Computed values

Calculations on La on Hf's site next to Sc on Hf's site in monoclinic HfO2 [P21/c] (charge -1, spin 1/2, about C1 symmetry, nucleus: Hf with 7 O at 2.02 to 2.30 Å, 3.82 Å from the atom with the most spin) with DD-PBE0 on HSE06 geometries (remark: this charge is never the stable one) yield a net unpaired spin inside the atomic Voronoi polyhedron of 0.003 electrons.

With hybrid DFT (HSE06), we obtain for Mg on Si's site next to Si on C's site in 4H-SiC [P63mc] (4H polytype, charge +1, spin 1/2, on the hexagonal site of Si and the quasi-cubic site of C, about Cs symmetry, nucleus: Si with 3 C at 1.86 to 1.89 Å and 1 Si at 2.47 Å, 2.47 Å from the atom with the most spin, mean of 2 alike) (remark: this charge is never the stable one) a net unpaired spin inside the atomic Voronoi polyhedron of 0.165 electrons, a s contribution to the site's PAW-sphere spin magnetisation of 0.013 electrons, a p contribution to the site's PAW-sphere spin magnetisation of 0.067 electrons and an atomic d spin population ρd (PAW sphere) of 0.009 electrons.